First-principles data

When Ga incorporated on the Sn sublattice in kesterite CZTS (substituted fraction x = 1/4) is calculated with PET-OMat-S (machine-learned potential), the substitution energy is -0.79 eV.
When Ni incorporated on the Co sublattice in HfCo2Si2 (space group No. 139) (substituted fraction x = 1/10) is calculated with DFT-LDA (remark: doubtful: it includes the strain energy of another functional's geometry), the substitution energy is 0.16 eV.
When Ge incorporated on the Si sublattice (next to 2 Si, 4 Ti and 3 Zr) in TiZrSi2 (space group No. 31) (substituted fraction x = 1/16) is calculated with DFT (PBEsol), the substitution energy is 0.32 eV.
We ran DFT (PBEsol) on Ir incorporated on the Fe sublattice in marcasite-type iron diselenide (substituted fraction x = 1/8) and found that its substitution energy is 0.59 eV.